First-principles data

Within TM, cubic perovskite SrNbO3 (Pm-3m, #221) (-0.8% (111) biaxial strain) is found to have an average DOS within approximately ±0.2 eV of the Fermi level of 0.244 states/eV per atom, an E_strain of 1.475 meV per atom and an average of the two in-plane principal stresses (tension taken as positive) of -2.041 GPa.
SbTeO (I4/mmm) was studied in DFT-LDA, where its average DOS within approximately ±0.2 eV of the Fermi level equals 0.231 states/eV per atom.
FeIr4Ni4 (I4/mmm, #139) (at the lattice parameters of FeCo4Ni4) was studied in r2SCAN meta-GGA, where its average DOS within approximately ±0.2 eV of the Fermi level equals 0.864 states/eV per atom, its degree of spin polarisation around E_F equals 2.56 % and its largest atomic spin magnetic moment equals 2.440 μ_B.
Within optB88-vdW, AuInSTe (R3m, #160) is found to have an average DOS within approximately ±0.2 eV of the Fermi level of 0.385 states/eV per atom, a C11 of 62.60 GPa, a C12 of 53.31 GPa, a C13 of 41.82 GPa, a C33 of 59.22 GPa and a C44 of -1.33 GPa.
ZrTa3Si3Ge (Pm, #6) was studied in r2SCAN meta-GGA, where its average DOS within approximately ±0.2 eV of the Fermi level equals 0.489 states/eV per atom.
Within HSE06+D3(BJ), A7 phosphorus (R-3m, #166) (-2% (0001) biaxial strain) is found to have an average DOS within approximately ±0.2 eV of the Fermi level of 0.141 states/eV per atom.
Pt4S (P-421c, #114) was studied in MS-PBEl (remark: doubtful: the average over energy may be far from the value at the Fermi level itself, and can even change the other way), where its average DOS within approximately ±0.2 eV of the Fermi level equals 0.486 states/eV per atom.
Within DFT (PBEsol), ordered Sn0.5Ge3.5C (I-4m2, #119) (under uniaxial strain of +0.75% in the [100] direction) (remark: doubtful) is found to have an average DOS within approximately ±0.2 eV of the Fermi level of 0.165 states/eV per atom.